{"compound": "LaPd2Al5", "space_group": "Immm", "method": "r2SCAN meta-GGA", "ρλ product along the least favorable axis [×10⁻¹⁶ Ω m²]": 19.7}